formula; symmetry; case; method; remark; result; expt.
C15 HfFe2; Fd-3m; Zn substituting for Fe, 1 in 16; DFT (PBE); -; "lattice constant a 7.002 Å; mean distance from the doped site to its 6 nearest neighbours 2.518 Å; change in volume per atom 0.357 %"; -
Ag3V; Pm-3m; (111) facet, t_film = 9.5 Å; DFT-LDA; -; work function 4.57 eV; -
SnSi3O8; Cmmm; neutral Si vacancy (site 1 of 2), 24-atom cell; HSE06 hybrid DFT; -; "calculated widest gap near the Fermi level 3.340 eV; calculated gap between filled and empty levels 0.791 eV; net spin moment of the cell 4 μB; largest spin moment on one atom 0.683 μB"; -
2H-silver indium oxide; P6_3/mmc; lead substitutional on indium, 1 of 8 replaced; DFT (PBE); -; calculated gap between filled and empty levels 0.000 eV; -
NiCo; R-3m; (10-10) facet, t_film = 5.6 Å; DFT (PBEsol); -; work function 4.81 eV; -
AlGaAu; I-4m2; neutral gallium antisite on the gold site, (001)-oriented, in-plane biaxial strain of +4.5%, supercell size 24 atoms; rev-vdW-DF2; -; density of states within about 0.4 eV of the Fermi level 0.295 states/eV per atom; -
chalcopyrite cadmium germanium arsenide; -; (110) facet, t_film = 6.3 Å; DFT-LDA; -; ionization energy 5.36 eV; -
CuPt-ordered Ga2PAs; R3m; (11-20) facet, t_film = 6.0 Å; DFT (PBE); -; ionization energy 5.19 eV; -
Mo2S2SeTe; Pm; -; SevenNet-0+D3(BJ) (machine-learned potential); -; lowest optical phonon at the zone centre (negative if imaginary) 13.18 cm⁻¹; -
α-quartz silica; P3_221; neutral silicon-site vacancy, O-rich case, periodic cell with 27 atoms; DFT-LDA; -; formation energy 7.80 eV; -
Ba2GeSi; Amm2; neutral native barium interstitial, 28-site supercell; DFT (PBEsol); -; density of states within about 0.4 eV of the Fermi level 0.475 states/eV per atom; -
C54 titanium disilicide; -; (100) facet, t_film = 3.6 Å; DFT (PBEsol); -; density of states within about 0.2 eV of the Fermi level 0.641 states/eV per atom; -
KO3Br; R3m; (11-20) surface, 17.8 Å film; DFT-LDA; doubtful: it includes the strain energy of another functional's geometry; surface energy 0.26 J/m²; -
NiFeTe2; P-3m1; -; DFT (PBE); -; "density of states within about 0.2 eV of the Fermi level 0.971 states/eV per atom; mean Fermi velocity 2.906 10⁵ m/s"; -
bcc iron; -; (001) facet, t_film = 9.9 Å; PW91; -; magnetic moment 2.48 μB per atom; -
PbGaTa6; Pm-3; neutral gallium-site vacancy, pure-element reservoirs, 32-atom supercell; PET-OMat-S (machine-learned potential); -; formation energy 4.06 eV; -
TiGeO4; I4_1/a; (001) facet, t_film = 10.2 Å; DFT (PBEsol); -; ionization energy 7.23 eV; -
pyrite-type silicon diphosphide; Pa-3; -; PET-OMat-S (machine-learned potential); -; formation energy -0.13 eV per atom; -
NaCl-type magnesium telluride; -; -; GW (G₀W₀@PBE); -; calculated band gap 1.14 eV; MgTe (phase not stated): band gap 3.5 eV (approximate)
Ru2NbTi; P4/mmm; (110) facet, t_film = 4.4 Å; r2SCAN meta-GGA; -; density of states within about 0.2 eV of the Fermi level 0.829 states/eV per atom; -
YSn3; Pm-3m; (111) surface, 5.3 Å film; CHGNet 0.3.0 (machine-learned potential); -; surface energy 0.34 J/m²; -
IrTiSi2; P2_1/m; -; DFT (PBE); -; density of states within about 0.2 eV of the Fermi level 0.538 states/eV per atom; -
TiSiO4 (titanium orthosilicate); I4_1md; -; DFT (PBE); doubtful: it includes the strain energy of another functional's geometry; formation energy -2.68 eV per atom; -
GeCr2SiSe6; -; two-dimensional structure; DFT (PBE); -; largest spin moment on one atom 2.859 μB; -